First-principles data

| compound | symmetry | system | method | remark | specific surface energy [J m⁻²] |
|---|---|---|---|---|---|
| (010) Au1 Na1 Se2 surface | P21/c | 8.4 Å thick film | HSE | - | 0.65 |
| (110) C5 Hf1 Ti4 surface | I4/mmm | 6.6 Å thick film | r2SCAN+rVV10 | - | 2.04 |
| (101) Mn5 Nb4 V1 surface | P4/mmm | 8.8 Å thick film | AM05 | doubtful: it includes the strain energy of another functional's geometry | 3.61 |
| (11-20) Ga1 In2 N3 surface | P-3m1 | 9.6 Å thick film | SevenNet-0 (machine-learned potential) | doubtful: the cells may differ in a second way, such as a distortion that only some of them made, so their differences needn't come from the stated change | 0.93 |